At the PBEsol level, an Al-on-Sn substitution (Al_Sn) (next to 6 Se) in monoclinic Pb4S2Se5Sn3 (space group No. 5) (1 out of 6) (remark: doubtful) shows a substitutional energy of 0.1 eV.